Calculated properties

CuH3NCl (space group I213), V_N^{×} defect, 48-atom cell | mBEEF | net μ_spin per cell: 1 Bohr magnetons | maximum spin magnetic moment on a single atom: 0.177 Bohr magnetons
Mg2La (space group P63/mmc), Pb_Mg defect (site 1 of 2), 1 in 24 | r²SCAN+SOC | density of states N(E) averaged over approximately EF ± 0.4 eV: 0.958 states/eV per atom